Computed values

Task: estimate the DFT (PBEsol) result for gallium-doped ZrO$_2$ in the polar Pca2_1 phase, Ga on 6.25% of cation sites with compensating V_O on 1.56% of O sites (in-plane lattice fixed to the polar phase's (001) plane at -3% biaxial strain, most stable orientation of this phase, one Zr$_{30}$Ga$_2$O$_{63}$ special quasirandom structure) (remark: not checked against measurements).
Answer: film energy relative to the polar orthorhombic phase (Pca2_1) film -54.5 meV per formula unit

Task: estimate the DFT (PBEsol) result for monoclinic Hf$_{0.5}$Zr$_{0.5}$O$_2$, space group P21/c, with Ti substituted on 12.5% of the cation sublattice (in-plane lattice fixed to the polar phase's (001) plane at +2% biaxial strain, most stable orientation of this phase, one Hf$_{14}$Zr$_{14}$Ti$_4$O$_{64}$ special quasirandom structure) (remark: not checked against measurements).
Answer: film energy relative to the polar orthorhombic phase (Pca2_1) film -84.2 meV per formula unit